Simulation summary

1. Rh2Si (Pnma): r2SCAN + SOC (remark: not checked against measurements) ballistic conductance per area (across the (001) plane) 0.543 ×10¹⁵ S/m², ballistic conductance per area (across the (100) plane) 0.475 ×10¹⁵ S/m², ballistic conductance per area (across the (010) plane) 0.465 ×10¹⁵ S/m², ballistic conductance per area (across the (110) plane) 0.470 ×10¹⁵ S/m², ballistic conductance per area (across the (101) plane) 0.509 ×10¹⁵ S/m², ballistic conductance per area (across the (011) plane) 0.501 ×10¹⁵ S/m²
2. clean Ru(0001) surface, bis(ethylcyclopentadienyl)ruthenium adsorbed on a full inhibitor layer of HCOOH (bound by HCOOH → CHO2* + ½ H2; 7.6 per nm²), less one molecule per cell,, 1.57 nm² supercell, gas pressure 10 Pa: transition-state theory on optB88-vdW//r2SCAN+rVV10 (remark: not checked against measurements; with estimated vibrations) log10 of the equilibrium fractional coverage by the intact molecule, ignoring reactions (250 °C) -5.6
3. non-crystalline In–Ga–Zn oxide with [In]:[Ga]:[Zn] = 1:3:6, O atom (neighbours Ga at 1.83 Å (which has 4 O), Zn at 1.93 Å (3 O), In at 2.07 Å (5 O); 3.49 Å from the defect) at an O vacancy holding one H (charge 0; as H on metal; the missing O was bonded to 1 In, 1 Ga and 2 Zn; nearest metals Zn at 1.7 Å, Zn at 1.9 Å, Ga at 2.2 Å, In at 2.3 Å and Zn at 2.8 Å): LAK on r2SCAN geometries (remark: a learned potential made the glass; it may ionize in a larger cell; this form is never the stable one in HSE06) net s spin on the atom (in its PAW sphere) 0.003 electrons, net p spin on the atom (in its PAW sphere) 0.032 electrons
4. Al(N(CH3)2)Cl adsorbed on Al-terminated γ-TiAl(110): r2SCAN+rVV10//rev-vdW-DF2 (remark: the same calculation in rev-vdW-DF2 missed its lab check; the slab's lower magnetic state isn't used) formation energy (against Al(s), CH4(g), NH3(g), HCl(g) and H2(g)) -1.37 eV